First-principles data

Eu2SiO3Cl2 (I4/m) | r2SCAN | NN Si–O separation: 1.60 angstrom | NN Eu–O separation: 2.47 angstrom | NN Eu–Cl separation: 2.94 angstrom
Ga3Zn6Ag2 (P-1) | r2SCAN | smallest zinc–zinc separation d_min: 2.59 angstrom | NN Zn–Ga separation: 2.62 angstrom | NN Ag–Ga separation: 2.64 angstrom